Relaxed structures from a DFT study of a Si dangling bond (backed by three Si) near the interface of Al2O3 on Si(001)

They can include metastable forms and reference structures, such as a clean host or a free molecule. Learned potentials proposed many of the starting structures, and made any amorphous part.

A reaction's end (Al54ClH4O93Si104, net moment 1 μB), relaxed in HSE06:
256
Lattice="10.8885 0 0 0 10.8885 0 0.0498 0.3116 31.9149" pbc="T T T"
O 1.419 4.231 0.085
O 4.038 7.109 0.116
Si 8.376 2.59 0.537
Si 0.215 5.294 0.543
Si 5.083 5.92 0.543
Si 10.698 0.476 0.69
Si 2.532 3.189 0.741
Si 3.018 8.246 0.71
Si 6.005 10.449 0.718
Si 7.705 8.792 0.917
Si 1.365 6.963 1.818
Si 6.893 1.404 1.891
Si 9.543 4.17 1.89
Si 6.753 6.931 1.923
Si 1.399 1.568 2.004
Si 4.086 4.353 2.001
Si 9.542 9.752 1.953
Si 4.238 9.663 2.05
Si 5.486 2.863 3.182
Si 8.198 5.581 3.204
Si 0.039 8.311 3.204
Si 2.81 0.182 3.272
Si 10.866 2.872 3.348
Si 2.692 5.673 3.328
Si 8.208 0.161 3.385
Si 5.511 8.277 3.421
Si 4.143 1.55 4.633
Si 6.843 4.219 4.581
Si 9.548 6.965 4.591
Si 1.408 9.678 4.586
Si 9.559 1.525 4.733
Si 1.365 4.261 4.665
Si 4.075 6.958 4.718
Si 6.868 9.664 4.731
Si 0.061 0.138 5.992
Si 5.471 0.176 6.016
Si 2.759 2.888 5.985
Si 8.18 2.899 6.018
Si 5.478 5.568 5.974
Si 10.896 5.628 5.998
Si 2.733 8.345 6.017
Si 8.236 8.291 6.03
Si 1.408 1.509 7.348
Si 4.123 4.232 7.343
Si 6.838 1.526 7.38
Si 9.553 4.256 7.362
Si 6.84 6.93 7.35
Si 1.384 6.973 7.365
Si 4.103 9.695 7.365
Si 9.597 9.674 7.358
Si 2.751 0.152 8.725
Si 8.232 0.153 8.703
Si 0.026 2.866 8.697
Si 5.467 2.89 8.716
Si 2.772 5.6 8.693
Si 8.202 5.602 8.727
Si 0.045 8.333 8.728
Si 5.476 8.312 8.695
Si 1.399 4.234 10.039
Si 6.864 9.671 10.046
Si 4.116 1.516 10.053
Si 9.569 1.511 10.099
Si 6.844 4.235 10.077
Si 4.131 6.946 10.076
Si 9.56 6.989 10.066
Si 1.391 9.684 10.105
Si 5.522 0.181 11.368
Si 2.739 2.854 11.394
Si 8.174 2.862 11.443
Si 0.044 5.618 11.372
Si 5.533 5.619 11.445
Si 2.759 8.299 11.424
Si 8.206 8.326 11.445
Si 0.027 0.145 11.482
Si 4.16 4.181 12.693
Si 9.54 4.294 12.706
Si 4.184 9.689 12.673
Si 1.402 1.523 12.816
Si 6.831 1.486 12.837
Si 1.38 6.936 12.783
Si 6.902 6.968 12.858
Si 9.52 9.685 12.854
Si 2.822 5.523 14.006
Si 10.84 2.945 14.057
Si 5.526 8.423 14.102
Si 2.859 10.994 14.06
Si 5.45 2.867 14.162
Si 8.277 5.574 14.225
Si 10.876 8.277 14.165
Si 8.152 0.151 14.273
Si 4.152 6.969 15.261
Si 1.44 4.196 15.358
Si 1.443 9.67 15.361
Si 9.501 1.658 15.518
Si 6.833 4.198 15.529
Si 4.105 1.476 15.551
Si 9.599 6.942 15.684
Si 6.771 9.683 15.709
Si 0.473 0.61 16.394
Si 2.161 2.288 16.552
Si 5.698 5.905 16.641
Si 2.673 8.133 16.612
Si 0.521 5.806 16.757
Si 7.957 2.729 17.032
Si 7.976 8.103 17.02
Si 5.603 0.433 17.077
O 1.57 7.018 17.156
O 6.852 6.913 17.286
O 6.973 1.382 17.498
H 0.171 0.329 17.828
H 4.919 5.357 17.768
O 3.591 8.711 17.795
O 2.183 2.357 18.218
O 0.446 5.039 18.207
O 8.518 8.756 18.389
O 8.279 3.341 18.468
O 5.209 0.376 18.716
Al 1.08 3.62 19.238
Al 1.617 0.851 19.269
O 1.498 10.029 19.286
Al 7.033 0.89 19.389
Al 3.729 8.267 19.45
O 8.79 0.606 19.597
O 2.517 4.664 19.595
O 5.426 7.606 19.618
O 0.356 2.049 19.686
Al 1.169 6.039 19.741
O 5.431 4.688 19.831
O 7.924 5.609 19.854
Al 8.65 9.636 19.922
Al 6.264 6.15 20.036
O 2.249 7.47 19.999
Al 7.628 3.772 20.131
O 10.696 7.194 20.088
O 6.585 2.286 20.311
Al 0.859 8.772 20.343
O 6.914 10.171 20.311
Al 4.457 0.213 20.393
O 2.912 1.055 20.483
Al 9.837 1.599 20.618
Al 3.917 4.417 20.577
O 0.303 4.664 20.576
Al 9.122 6.632 20.689
O 4.292 9.409 20.682
O 10.172 9.616 20.801
Al 6.028 8.723 20.955
O 9.07 3.129 21.148
O 8.079 8.105 21.074
O 4.148 3.027 21.635
O 6.127 6.592 21.789
O 5.229 0.728 21.918
O 10.61 0.921 22.038
Al 2.838 1.882 22.048
O 3.42 5.481 22.01
Al 5.864 2.49 22.056
O 6.938 4.043 22.052
Al 10.436 4.44 22.13
O 1.381 9.193 22.102
O 9.092 5.691 22.218
O 1.556 3.09 22.391
Al 10.657 10.025 22.504
Al 4.67 6.454 22.745
O 6.221 9.132 22.725
O 7.37 1.662 22.907
Al 8.216 8.435 22.873
Al 6.672 10.924 22.898
Al 8.336 3.111 22.952
Al 2.183 4.629 22.974
O 0.727 5.587 23.05
Al 7.234 5.566 23.084
O 3.994 7.956 23.24
O 10.003 8.294 23.173
O 8.354 10.207 23.244
O 2.184 0.86 23.309
O 10.083 3.165 23.418
Al 2.433 8.746 23.391
Al 0.45 1.814 23.476
Al 10.911 6.978 23.934
O 7.668 7.139 23.943
O 5.301 2.722 23.98
O 5.498 5.562 23.985
O 10.773 10.796 24.236
O 7.975 4.342 24.295
Al 4.988 9.163 24.255
O 2.994 4.145 24.45
O 5.726 10.815 24.486
O 1.478 7.815 24.555
Al 4.763 4.2 24.701
O 3.194 9.72 24.725
Al 9.156 10.458 24.817
Al 2.124 0.417 25.061
Al 5.067 1.406 25.082
O 1.046 2.046 25.271
O 10.277 6.144 25.352
Al 8.889 5.058 25.578
Al 7.415 7.668 25.627
O 5.724 8.278 25.62
O 3.435 1.542 25.664
O 8.581 9.022 25.676
Al 2.341 3.117 25.835
O 8.543 0.566 26.174
Al 2.031 8.437 26.164
O 7.735 6.09 26.429
O 1.451 10.213 26.437
O 4.532 4.34 26.48
O 5.847 1.965 26.59
O 1.863 4.849 26.633
O 3.495 7.412 26.729
O 9.887 4.216 26.798
Al 0.28 5.748 26.923
Al 3.424 5.687 27.052
Al 7.365 1.364 27.16
O 0.839 7.512 27.159
Al 8.252 9.749 27.322
Al 5.204 8.085 27.381
O 7.263 8.288 27.636
O 2.82 2.853 27.718
Al 4.754 2.887 27.694
Al 0.434 10.852 27.75
O 9.954 9.719 27.923
Al 9.689 2.974 27.979
O 7.974 2.648 28.143
Al 7.641 6.593 28.151
O 7.057 10.881 28.204
O 10.626 1.514 28.325
O 5.681 6.545 28.26
O 4.681 9.412 28.326
Al 10.672 8.132 28.446
O 9.479 6.868 28.467
O 0.524 5.236 28.684
Al 1.925 4.207 28.766
O 3.355 5.266 28.825
O 4.457 1.354 28.883
O 1.823 10.961 28.936
Al 2.714 1.561 28.971
O 5.641 3.783 28.958
Al 5.437 10.753 29.006
O 7.983 5.241 29.286
Al 5.031 5.405 29.42
Al 7.333 3.645 29.519
Al 9.835 5.415 29.61
O 9.894 3.515 29.66
O 1.644 2.734 29.837
O 0.6 8.616 29.831
Al 10.863 2.093 30.173
Al 1.415 9.963 30.38
H 6.756 10.106 30.668
Cl 8.191 8.684 30.773
O 5.972 10.692 30.809
O 0.429 0.461 31.044
O 5.517 5.567 31.045
O 7.54 3.138 31.136
O 10.3 6.006 31.165
O 2.654 9.612 31.476
H 3.364 2.854 31.564
O 9.789 1.999 31.853

A reaction's end (Al54ClH4O93Si104, net moment 1 μB), relaxed in HSE06:
256
Lattice="10.8885 0 0 0 10.8885 0 0.0498 0.3116 31.9149" pbc="T T T"
O 9.759 1.719 0.008
O 1.42 4.219 0.105
O 4.007 7.102 0.143
Si 0.216 5.286 0.542
Si 5.077 5.927 0.539
Si 5.945 10.47 0.533
Si 8.37 2.596 0.56
Si 10.693 0.47 0.686
Si 2.538 3.175 0.74
Si 3.007 8.253 0.744
Si 7.653 8.802 0.767
Si 1.355 6.956 1.828
Si 6.851 1.364 1.853
Si 9.537 4.183 1.9
Si 6.756 6.966 1.895
Si 9.488 9.721 1.901
Si 1.407 1.552 2.007
Si 4.089 4.346 1.998
Si 4.268 9.688 2.028
Si 5.501 2.854 3.171
Si 8.182 5.599 3.197
Si 0.014 8.321 3.19
Si 2.815 0.162 3.272
Si 10.867 2.871 3.346
Si 2.689 5.664 3.327
Si 8.182 0.151 3.36
Si 5.504 8.286 3.406
Si 4.142 1.55 4.617
Si 6.836 4.224 4.572
Si 9.539 6.971 4.582
Si 1.394 9.676 4.577
Si 9.542 1.511 4.702
Si 1.365 4.255 4.661
Si 4.076 6.965 4.698
Si 6.862 9.656 4.723
Si 0.051 0.135 5.979
Si 5.475 0.172 6.006
Si 2.756 2.886 5.981
Si 8.174 2.898 6.001
Si 5.473 5.572 5.966
Si 10.894 5.625 5.987
Si 2.726 8.344 6.005
Si 8.228 8.297 6.029
Si 1.399 1.507 7.342
Si 4.118 4.236 7.339
Si 6.832 6.932 7.348
Si 6.835 1.528 7.372
Si 9.547 4.254 7.352
Si 1.38 6.973 7.36
Si 4.099 9.694 7.355
Si 9.592 9.678 7.356
Si 2.743 0.151 8.718
Si 8.225 0.155 8.702
Si 0.023 2.871 8.693
Si 5.464 2.894 8.71
Si 2.766 5.6 8.692
Si 8.197 5.599 8.722
Si 0.042 8.335 8.724
Si 5.472 8.316 8.694
Si 4.11 1.518 10.044
Si 1.395 4.237 10.037
Si 6.859 9.674 10.045
Si 9.565 1.514 10.094
Si 6.839 4.237 10.074
Si 4.127 6.948 10.073
Si 9.556 6.989 10.059
Si 1.387 9.684 10.101
Si 5.516 0.185 11.366
Si 2.736 2.855 11.391
Si 8.171 2.865 11.442
Si 0.039 5.621 11.371
Si 5.529 5.62 11.444
Si 2.755 8.301 11.424
Si 8.204 8.327 11.443
Si 0.024 0.148 11.479
Si 4.156 4.184 12.693
Si 9.536 4.297 12.706
Si 4.18 9.692 12.673
Si 1.399 1.525 12.815
Si 6.826 1.49 12.836
Si 1.377 6.938 12.782
Si 6.899 6.971 12.857
Si 9.517 9.687 12.852
Si 2.818 5.525 14.006
Si 10.837 2.947 14.055
Si 5.525 8.427 14.101
Si 2.856 10.998 14.06
Si 5.446 2.87 14.162
Si 8.273 5.577 14.225
Si 10.875 8.28 14.164
Si 8.148 0.153 14.27
Si 4.151 6.972 15.258
Si 1.437 4.196 15.357
Si 1.441 9.674 15.359
Si 9.497 1.661 15.514
Si 6.831 4.199 15.529
Si 4.102 1.479 15.553
Si 9.598 6.945 15.681
Si 6.769 9.688 15.709
Si 0.467 0.61 16.395
Si 2.156 2.288 16.556
Si 5.695 5.908 16.64
Si 2.673 8.137 16.611
Si 0.518 5.808 16.756
Si 7.956 2.73 17.034
Si 7.976 8.107 17.019
Si 5.602 0.438 17.083
O 1.568 7.022 17.142
O 6.853 6.917 17.271
O 6.973 1.384 17.497
H 0.157 0.322 17.823
H 4.914 5.358 17.764
O 3.594 8.709 17.792
O 2.184 2.358 18.218
O 0.445 5.043 18.203
O 8.522 8.759 18.383
O 8.288 3.349 18.462
O 5.206 0.378 18.717
Al 1.071 3.626 19.244
Al 1.618 0.854 19.278
O 1.493 10.034 19.278
Al 7.034 0.888 19.399
Al 3.739 8.262 19.45
O 8.791 0.606 19.597
O 2.507 4.667 19.598
O 5.437 7.607 19.61
O 0.352 2.051 19.678
O 5.416 4.701 19.822
Al 1.168 6.044 19.75
O 7.926 5.61 19.855
Al 8.652 9.632 19.925
Al 6.265 6.149 20.045
O 2.252 7.474 19.992
Al 7.644 3.773 20.137
O 10.698 7.2 20.089
O 6.589 2.295 20.303
Al 0.862 8.779 20.348
O 6.916 10.164 20.303
Al 4.454 0.211 20.401
O 2.91 1.054 20.489
Al 9.84 1.596 20.622
Al 3.911 4.424 20.579
O 0.287 4.672 20.571
Al 9.128 6.628 20.697
O 4.295 9.405 20.681
O 10.174 9.619 20.801
Al 6.034 8.716 20.961
O 9.076 3.125 21.148
O 8.086 8.104 21.077
O 4.148 3.029 21.626
O 6.125 6.605 21.79
O 5.242 0.73 21.91
O 10.625 0.921 22.032
Al 2.83 1.897 22.048
O 6.943 4.051 22.044
O 3.422 5.489 22.01
Al 5.866 2.496 22.055
Al 10.45 4.438 22.14
O 1.385 9.198 22.104
O 9.097 5.686 22.222
O 1.551 3.108 22.379
Al 10.653 10.027 22.51
O 6.229 9.136 22.726
Al 4.672 6.459 22.753
O 7.378 1.666 22.897
Al 8.22 8.438 22.882
Al 6.68 10.927 22.897
Al 8.341 3.115 22.953
Al 2.188 4.637 22.979
O 0.734 5.597 23.051
Al 7.239 5.569 23.093
O 3.999 7.96 23.246
O 10.009 8.295 23.175
O 8.364 10.212 23.237
O 2.185 0.874 23.31
O 10.087 3.16 23.422
Al 2.441 8.759 23.395
Al 0.446 1.799 23.493
Al 10.92 6.985 23.945
O 5.307 2.729 23.962
O 5.504 5.56 23.984
O 7.668 7.143 23.95
O 10.762 10.815 24.234
O 7.981 4.343 24.292
Al 4.996 9.172 24.264
O 3.002 4.145 24.444
O 5.744 10.823 24.483
O 1.486 7.83 24.562
Al 4.77 4.199 24.706
O 3.215 9.745 24.708
Al 9.148 10.474 24.823
Al 2.16 0.432 25.066
Al 5.094 1.418 25.078
O 1.064 2.047 25.275
O 10.281 6.145 25.356
Al 8.893 5.056 25.581
Al 7.413 7.673 25.643
O 5.723 8.289 25.633
O 3.462 1.559 25.663
O 8.574 9.037 25.675
Al 2.349 3.132 25.842
O 8.556 0.585 26.18
Al 2.034 8.431 26.182
O 7.733 6.081 26.424
O 1.471 10.215 26.43
O 4.525 4.336 26.482
O 5.886 2.002 26.56
O 1.866 4.869 26.617
O 3.499 7.423 26.745
O 9.886 4.213 26.801
Al 0.281 5.747 26.933
Al 3.427 5.693 27.058
Al 7.363 1.354 27.175
O 0.842 7.512 27.169
Al 8.25 9.748 27.336
Al 5.216 8.102 27.411
O 7.279 8.269 27.626
O 2.795 2.856 27.71
Al 4.761 2.86 27.688
Al 0.441 10.849 27.735
O 9.964 9.713 27.918
Al 9.688 2.965 27.976
Al 7.643 6.576 28.149
O 7.978 2.636 28.162
O 7.063 10.869 28.207
O 10.651 1.518 28.304
O 5.687 6.536 28.258
O 9.495 6.841 28.45
O 4.72 9.405 28.392
Al 10.667 8.126 28.453
O 0.534 5.213 28.688
O 4.464 1.342 28.792
Al 1.935 4.187 28.773
O 3.355 5.261 28.829
Al 2.735 1.538 28.949
O 1.816 10.947 28.942
O 5.641 3.774 28.961
Al 5.48 10.732 29.14
O 7.991 5.225 29.284
Al 5.032 5.396 29.414
Al 7.329 3.633 29.526
Al 9.841 5.396 29.605
O 9.906 3.494 29.666
O 1.668 2.71 29.849
O 0.589 8.599 29.846
H 8.615 0.49 30.158
Al 10.88 2.077 30.151
Al 1.401 9.952 30.379
Cl 8.143 8.576 30.712
O 5.694 10.916 30.87
O 0.409 0.46 31.044
O 5.502 5.572 31.045
O 7.553 3.181 31.161
O 10.305 5.987 31.164
O 2.581 9.616 31.54
H 3.376 2.84 31.572
